DFT results

Crystal, Space group, System, Functional, Remark, Substitution energy [eV]
SnS2, I41/amd, "Rh substituting for Sn, 1 in 8", DFT-PBEsol, -, 0.13
PdNiGa, P4/nmm, "Ag substituting for Pd, 1 in 8", DFT-HSE06, -, 0.94
tetragonal NiAl2O4 (nickel aluminate), No. 141, "Cu-for-Al substitution (CuAl), substituted fraction x = 1/8", DFT-r2SCAN, doubtful: it includes the strain energy of another functional's geometry, 5.16
InGa7N8, Pm, "Mg substituting for Ga (site 2 of 7), 1 in 14", PET-OMAD-S (machine-learned potential), -, 0.46